Computed values

Crystal  Symmetry  Theory  Result
Fr$_3$PoF$_8$  #121  DFT-r2SCAN  magnetic moment at the Po site 0.13 μB
SrZr$_2$F$_{10}$  #15  r²SCAN shifted to the HSE06 gap  refractive index at 589 nm in a direction 6° from the a axis 1.50; refractive index at 589 nm nearly normal to the ab plane 1.52; refractive index along the b axis at 589 nm 1.52
CaZn$_5$Al$_7$  #44  DFT-r2SCAN  real part of the relative permittivity at 633 nm -34; imaginary dielectric function ε$_2$(633 nm) 28
La$_8$As$_3$Te$_4$Se  #166  r²SCAN+rVV10  reflectance at a wavelength of 450 nm 26 %; reflectance at a wavelength of 550 nm 24 %; reflectance at a wavelength of 633 nm 16 %; reflectance at a wavelength of 650 nm 14 %
Y$_6$RhSe$_3$S$_2$  #12  DFT-r2SCAN  DOS-weighted average of E − E$_F$ over occupied S 3p states -5.44 eV
AuICl$_2$  #62  r²SCAN+rVV10  electric field gradient V$_{zz}$ at I -100 ×10²¹ V/m²; electric field gradient asymmetry η at the iodine nucleus 0.37; magnitude of C$_Q$(I) 1668 MHz; highest zero-field quadrupole resonance frequency of the I nuclei 488 MHz; electric field gradient V$_{zz}$ at Cl 27.4 ×10²¹ V/m²; electric field gradient asymmetry η at the chlorine nucleus 0.25
C$_{32}$H$_{20}$Cu$_2$Mo$_4$N$_4$O$_{17}$  #2  r²SCAN+rVV10  bulk modulus B$_0$ 21 GPa
Y2Pt4GaAl  P-3m1  DFT-r2SCAN  V/N 19 Å3/atom